Crystal & Functional & Remark & Thermochemical threshold at 0 K [eV] \\
\hline
process ZrCl$_{3}$(O$_{2}$CH)(g) + e⁻ → ZrCl$_{3}$(g) + O$_{2}$CH⁺(g, rearranged) + 2e⁻ & PBE0-D3(BJ)//ωB97X-D3(BJ) & not checked against measurements & 12.72 \\
gas-phase dissociative ionization e⁻ + SnMe2(tBu) → SnMe2 + tBu⁺ + 2 e⁻ & r2SCAN-D4//ωB97X-D3(BJ) & not checked against measurements & 7.95 \\